Simulation summary

Formula  Symmetry  Functional  Result
BaAlCl5  C2/c  r2SCAN+rVV10  hole effective mass at 14° from the a* axis 6.2 m0; hole eff. mass (14° from c) 18 m0; m*h,b 22 m0
RbPaGeO5  C2/c  DFT (r2SCAN)  hole eff. mass (4° from c) 1.1 m0; hole effective mass at 4° from the a* axis 11 m0; m*h,b 14 m0
RbPH₂  C2/c  DFT (r2SCAN)  effective mass of holes in the [101̄] direction 0.41 m0; m*h,b 1.9 m0; effective mass of holes in the [101] direction 2.2 m0
NaZnCo2F8  Cmmm  r2SCAN+U  effective mass of holes in the a direction 16 m0; mh* (∥ c) 42 m0
Mn₃CrP₆Te₂O₂₄  P1  r2SCAN+U  hole eff. mass (13° from c) 7.7 m0; m* of holes at 10° from the a-axis 31 m0
LuCrO4Cl  C2/m  DFT (r2SCAN)  mh* (∥ c) 0.48 m0
Cs₈H₃Br₄Cl  R3̄m  r2SCAN+rVV10  in-plane (ab) hole effective mass 14 m0; mh* (∥ c) 21 m0
C17H14O3S  P-1  r2SCAN+rVV10  hole effective mass mh* at 19° to the [111̄] axis 2.3 m0; hole effective mass mh* at 6° to the [11̄0] axis 3.6 m0; hole effective mass mh* at 3° to the [111] axis 8.7 m0